At the r²SCAN+rVV10 level, Y4TeSe3 (Pm-3m) shows a states at Fermi level with spin-orbit coupling of 0.52 per eV per atom. At the r2SCAN level, CrRh2Ir (Amm2) shows a states at Fermi level with spin-orbit coupling of 0.95 per eV per atom and a cohesive energy with spin-orbit coupling of 5.26 eV/atom. At the r²SCAN+rVV10 level, Sb<sub>3</sub>Te<sub>2</sub> (R-3m, no. 166) shows a states at Fermi level with spin-orbit coupling of 0.55 per eV per atom. At the r2SCAN level, Sr<sub>5</sub>AuIn<sub>4</sub> intermetallic (P4/mmm, no. 123) shows a states at Fermi level with spin-orbit coupling of 0.55 per eV per atom. At the r2SCAN level, yttrium platinum silicide (Y<sub>3</sub>Pt<sub>4</sub>Si<sub>2</sub>) (C2/m, no. 12) shows a states at Fermi level with spin-orbit coupling of 0.43 per eV per atom and a cohesive energy with spin-orbit coupling of 5.94 eV/atom. According to r2SCAN, platinum gold boride (Pt<sub>6</sub>AuB<sub>3</sub>) (P1, no. 1) has a states at Fermi level with spin-orbit coupling of 0.36 per eV per atom. According to r2SCAN, La<sub>2</sub>Pd<sub>3</sub>PtGa<sub>4</sub> intermetallic (P-4m2, no. 115) has a states at Fermi level with spin-orbit coupling of 0.63 per eV per atom. According to r2SCAN, SrIrZnGa intermetallic (R3m, no. 160) has a states at Fermi level with spin-orbit coupling of 0.44 per eV per atom.